Simulation summary

With r2SCAN+rVV10, we obtain for a surface Hf atom (bonded to 6 O, and to N of the adsorbate; 1.6 Å below the adsorbate-free surface's top heavy atom) beside the adsorbed product of the step O-H* + SiMe2(NMe2)2 → O-SiMe2(NMe2)* + HNMe2 on monoclinic HfO2(-111) hydroxylated to 2.3 bridged and 2.3 terminal OH groups/nm² (coverage 0.76 per nm²) (remark: the product may have lower forms) a shortest Hf-O bond distance of 2.07 Å, a maximum Hf–O bond length of 2.21 Å and a bond length between surface Hf and adsorbate N of 2.59 Å.